Calculated properties

[r2SCAN] CoSc2La (space group P4/mmm, no. 123): intraband plasma frequency = 4.25 eV, RMS Fermi velocity = 4.34 ×10⁵ m/s, interconnect figure of merit ρλ = 12.5 ×10⁻¹⁶ Ω m², ωp,min = 2.37 eV, Drude plasma energy (maximum over directions) = 4.93 eV, resistivity–mean free path product along the best axis = 9.56 ×10⁻¹⁶ Ω m²
[r2SCAN] W2Zn9Ga3 (space group P-3m1): intraband plasma frequency = 4.28 eV, RMS Fermi velocity = 6.98 ×10⁵ m/s, interconnect figure of merit ρλ = 19.4 ×10⁻¹⁶ Ω m², ωp,min = 4.24 eV, Drude plasma energy (maximum over directions) = 4.34 eV, resistivity–mean free path product along the best axis = 18.8 ×10⁻¹⁶ Ω m²
[r2SCAN] Ir2Ca2Si2B (space group C2/m, no. 12): intraband plasma frequency = 3.21 eV, RMS Fermi velocity = 5.75 ×10⁵ m/s, interconnect figure of merit ρλ = 29.4 ×10⁻¹⁶ Ω m², ωp,min = 1.98 eV, Drude plasma energy (maximum over directions) = 3.83 eV, resistivity–mean free path product along the best axis = 22.5 ×10⁻¹⁶ Ω m²
[r2SCAN] GaZn7Y2 (space group P-4m2, no. 115): intraband plasma frequency = 5.75 eV, RMS Fermi velocity = 7.31 ×10⁵ m/s, interconnect figure of merit ρλ = 11.5 ×10⁻¹⁶ Ω m², ωp,min = 5.14 eV, Drude plasma energy (maximum over directions) = 6.03 eV, resistivity–mean free path product along the best axis = 10.4 ×10⁻¹⁶ Ω m²